With DD-r2SCAN, we obtain for Ag on Si's site in 4H-SiC (space group P63mc) (in its lowest form at each charge) (remark: not checked against measurements) a lowest of the three principal elastic dipole components, charge +1, Fermi level pinned to the VBM (positive = lattice dilation) of 8.2 eV, an intermediate principal value of the elastic dipole tensor (positive = expansive) for charge state +1, Fermi level at the VBM of 12.3 eV and a maximum eigenvalue of the elastic dipole tensor P_ij for q = +1 and E_F = E_VBM (positive = expansive) of 15.7 eV.